First-principles data

Crystal; Space group; Theory; Result
NbSn3S8; #164; rVV10; volume 23.2 Å³/atom
LaAgZnGa2; I-4m2; r²SCAN; "resistivity from phonons at 300 K (in the basal plane) 16.75 μΩ cm; resistivity from phonons at 300 K (along c) 12.44 μΩ cm; electron-phonon coupling constant λ 0.378; electrons' mean free path at 300 K 10.06 nm"